{"compound": "(11-20) ordered CaCuAs0.5Sb0.5 surface", "space_group": "P-6m2, #187", "system": "8.6-Å-thick slab", "method": "r2SCAN meta-GGA", "specific surface energy [J m-2]": 0.9}
{"compound": "(11-20) Pb2CGe surface", "space_group": "R3m, #160", "system": "6.1-Å-thick slab", "method": "r2SCAN meta-GGA", "remark": "doubtful: it includes the strain energy of another functional's geometry", "specific surface energy [J m-2]": -0.1}
{"compound": "(0001) Ca4Zn2Al surface", "space_group": "R-3m, #166", "system": "8.4-Å-thick slab", "method": "HSE06 hybrid DFT", "remark": "doubtful: it includes the strain energy of another functional's geometry", "specific surface energy [J m-2]": 0.4}
{"compound": "(11-20) BaTiF6 surface", "space_group": "R-3m, #166", "system": "7.4-Å-thick slab", "method": "r2SCAN meta-GGA", "specific surface energy [J m-2]": 0.2}
{"compound": "(110) CrMnAl2 surface", "space_group": "P4mm, #99", "system": "8.2-Å-thick slab", "method": "HSEsol", "remark": "doubtful: it includes the strain energy of another functional's geometry", "specific surface energy [J m-2]": 2.1}
{"compound": "(100) RbCuO2 surface", "space_group": "C2/c, #15", "system": "9.6-Å-thick slab", "method": "MACE-MPA-0 (machine-learned potential)", "specific surface energy [J m-2]": 0.6}
{"compound": "(001) CaIn3Bi2 surface", "space_group": "C2/c, #15", "system": "13.4-Å-thick slab", "method": "DFT (PBEsol)", "specific surface energy [J m-2]": 0.5}
{"compound": "Zr2Ni2Au", "space_group": "P4/mbm", "system": "(100) surface, 10.4 Å film", "method": "HSE06 hybrid DFT", "remark": "doubtful: it includes the strain energy of another functional's geometry", "specific surface energy [J m-2]": 2.0}
{"compound": "(001) BaAsF surface", "space_group": "Cmcm, #63", "system": "4.3-Å-thick slab", "method": "SevenNet-l3i5 (machine-learned potential)", "specific surface energy [J m-2]": 0.3}
{"compound": "(110) Sr3Cu2Sn4 surface", "space_group": "C2/m, #12", "system": "8.5-Å-thick slab", "method": "PET-MAD-S 1.6 (machine-learned potential)", "specific surface energy [J m-2]": 0.8}
{"compound": "(100) Cs2HgSnTe4 surface", "space_group": "I-42m, #121", "system": "13.5-Å-thick slab", "method": "HISS", "remark": "doubtful: it includes the strain energy of another functional's geometry", "specific surface energy [J m-2]": 0.2}
{"compound": "CaNiSi2", "space_group": "P63/mmc", "system": "(11-20) surface, 9.6 Å film", "method": "r2SCAN+rVV10", "specific surface energy [J m-2]": 1.3}
{"compound": "(110) orthorhombic IrSi surface", "system": "8.4-Å-thick slab", "method": "DFT-LDA", "remark": "doubtful: it includes the strain energy of another functional's geometry", "specific surface energy [J m-2]": 2.6}
{"compound": "(10-11) ilmenite-type MgGeO3 surface", "system": "12.3-Å-thick slab", "method": "rigid-ion Morse (force field)", "specific surface energy [J m-2]": 1.9}
{"compound": "(100) InGaTe3 surface", "space_group": "C2, #5", "system": "12.8-Å-thick slab", "method": "WC", "remark": "doubtful: it includes the strain energy of another functional's geometry", "specific surface energy [J m-2]": 0.3}
{"compound": "(10-10) ordered Ba0.5Sr0.5Te surface", "space_group": "R-3m, #166", "system": "8.3-Å-thick slab", "method": "PET-OMat-S (machine-learned potential)", "specific surface energy [J m-2]": 0.6}